Calculated properties

wurtzite Al0.75Sc0.25N with Si on 6.25% of the cation sites and compensating vacancies on 2.08% of the cation sites, (0001) film at 0% biaxial strain, one quasi-random Al32Sc12Si3N48 cell, lowest unconstrained path found for polarization reversal in 48 formula units / r²SCAN+rVV10 (remark: not checked against measurements) / transition-state energy for polarization switching, relative to the initial polar state 71.2 meV per formula unit
polar orthorhombic Hf₀.₅Zr₀.₅O₂ (S.G. 29, Pca21), 3.12% O site vacancies, uncompensated, (111) film at +2% biaxial strain, one quasi-random Hf16Zr16O62 cell, uniform polarization reversal with oxygen crossing the cation planes, through Pbcm / r2SCAN meta-GGA (remark: not checked against measurements) / transition-state energy for polarization switching, relative to the initial polar state 164.0 meV per formula unit / energy offset of the reversed-polarization state from the starting state, without dopant migration -3.6 meV per formula unit / Ps along c (ΔP/2) 70.8 μC/cm²